Calculated properties

Formula	Space group	Case	Method	Scalar surface stress ½ Tr f (positive if tensile) [N/m]
AlB2-type CrB2	P6/mmm	(0001) surface, ending in half a plane of Cr over 2 B	DFT-r2SCAN	-0.6
(010) TiNb2C3 surface	C2/m	TiNbC2-terminated, with Nb2C2 beneath	DFT-r2SCAN	0.6
MgPd3Al2	P4/mmm	(103) surface, ending in Pd over MgPdAl2	DFT-r2SCAN	2.5
(021) BaRh2Si9 surface	C2/c	terminated by Ba (out of BaRh), with Si, Rh (out of BaRh) and Si beneath	DFT-r2SCAN	0.9
Ca2Pt2Ge	C2/c	(001) surface, ending in half a plane of Ge over Ca	DFT-r2SCAN	0.8
BaAuSeF	Cmme	(111) surface, ending in half a plane of Au over Se	DFT-r2SCAN	0.6
B2 TiPt	Pm-3m	(310) surface, ending in TiPt over TiPt	DFT-r2SCAN	1.2
(010) Sc5SbS4 surface	Immm	Sc5SbS4-terminated, with Sc5SbS4 beneath	DFT-r2SCAN	1.8
V6ZnAl5	Immm	(001) surface, ending in V2Al over Al	DFT-r2SCAN	2.4
(110) Ba2Ti3O8 surface	C2/m	O-terminated, with O and BaTi beneath	DFT-r2SCAN	1.1
BiSeBr (bismuth selenobromide)	Pnma	(001) surface plane, Br-terminated, with Bi beneath	r2SCAN+rVV10	0.0
(013) Ba2ZnS3 surface	Pnma	Zn-terminated, with Ba beneath	r2SCAN+rVV10	0.4
Nd3Cu4Ge4	Immm	(011) surface, ending in Nd over Cu and Ge	DFT-r2SCAN	1.1
NaBS2	R-3c	(11-20) surface, ending in Na (out of Na2S) over NaS (out of Na2S) and S	DFT-r2SCAN	-0.1
(010) Ti5MoC6 surface	C2/m	Ti2C2-terminated, with TiMoC2 beneath	DFT-r2SCAN	0.1
(001) Ba3Nb2O2(PO4)4 surface	P-1	O-terminated, with BaO beneath	DFT-r2SCAN	0.0
(001) Ba2NiO4 surface	I4/mmm	BaO-terminated, with NiO2 beneath	DFT-r2SCAN	1.1
La2Rh6B	Fm-3m	(110) surface, ending in half a plane of Rh over La2Rh2B	DFT-r2SCAN	1.8
(100) YNiSn surface	Pnma	Y-terminated, with NiSn beneath	DFT-r2SCAN	1.2
CaGaN	P4/nmm	(100) surface, ending in CaGaN over CaGaN	DFT-r2SCAN	0.1
(100) Ag5(PO4)Te surface	P4/nmm	terminated by 2 Ag, with O beneath	DFT-r2SCAN	0.6
YSi (yttrium monosilicide)	Pnma	(100) surface plane, Y-terminated, with Si beneath	DFT-r2SCAN	1.0
Fe3B4	Immm	(112) surface, ending in B over FeB	DFT-r2SCAN	4.4
Ba2CaOsO6	Fm-3m	(110) surface, ending in 2 O over Ba2CaOsO2	DFT-r2SCAN	0.1